Computed values

1. Hg2Zn3Te5 (space group I-4m2): DFT-PBEsol elastic constant C33 62.96 GPa, elastic constant C44 25.68 GPa, Poisson's ratio (Hill average) 0.321, longitudinal speed of sound in a polycrystal 3.271 km/s, transverse speed of sound in a polycrystal 1.681 km/s, elastic Debye temperature 179.4 K